First-principles data

Calculations on PtB (I4/mmm) with DFT (r2SCAN) yield a calculated band gap of 0.00 eV.